Computed values

Crystal & Case & Method & On-site force constant of W (softest direction) [eV/Å²] & On-site force constant of W (intermediate direction) [eV/Å²] & On-site force constant of W (stiffest direction) [eV/Å²] \\
\hline
sapphire (aluminum oxide) & tungsten on the aluminum site, charge q = 0, 2S = 3 & GGA-PBEsol & 31.8 & 37.6 & 37.6 \\